Simulation summary

When triclinic lead bismuth magnesium oxide (PbBi₂MgO₈) (space group P1̄, No. 2) is calculated with DFT (r2SCAN), the volume is 13.2 Å³/atom.

When Sr2LaCoO5 (space group Pmma) is calculated with hybrid DFT (HSE06), the volume is 13.7 Å³/atom.

When NaRaP (space group P-62m) is calculated with DFT (r2SCAN), the volume is 30.5 Å³/atom.

When Bi2PN (space group P2) is calculated with r²SCAN+rVV10, the volume is 23.9 Å³/atom.

When monoclinic Zn₆TeSe₄O₅(TeO₃) (space group P2₁, No. 4) is calculated with r²SCAN+rVV10, the volume is 17.8 Å³/atom.

When monoclinic AuGe₂BO₆ (space group C2, No. 5) is calculated with DFT (r2SCAN), the volume is 12.9 Å³/atom.

We ran DFT (r2SCAN) on orthorhombic Cr₂HfGeSe₆ (space group Fdd2, No. 43) and found that its volume is 22.8 Å³/atom.

When trigonal lutetium copper iron oxide (Lu₂CuFeO₅) (space group P31m, No. 157) is calculated with r²SCAN+U, the volume is 13.1 Å³/atom.

When hexagonal FeSi₃P₅ (space group P6₃/mmc, No. 194) is calculated with r²SCAN+rVV10, the volume is 16.6 Å³/atom.

When monoclinic calcium antimonide (Ca₃Sb) (space group C2/m, No. 12) is calculated with DFT (r2SCAN), the volume is 34.6 Å³/atom.

When monoclinic thallium gallium selenide (TlGaSe) (space group C2/m, No. 12) (no spin) is calculated with r²SCAN+rVV10, the volume is 28.2 Å³/atom.

We ran DFT (r2SCAN) on LiAgSn2F10·2H2O (space group P1) and found that its volume is 11.8 Å³/atom.